Calculated properties

GGA-PBEsol gives the band of the O-C stretch of CH3 bonded to O (mixed with the bend of OH bonded to Si; the highest in wavenumber of 3 such; one mode per cell) at the reacting site before the step O-H* + O-Hf(OMe)3* → (O)2Hf(OMe)2* + MeOH (earlier: Hf(OMe)4 monomer binds at O-H and loses OMe as MeOH) on amorphous SiO2 with 4.1 OH per nm² (1.5 nm² cell) (remark: such values missed their lab check in r2SCAN+rVV10; one small patch, and a learned potential made the glass) a harmonic wavenumber of 1218 1/cm.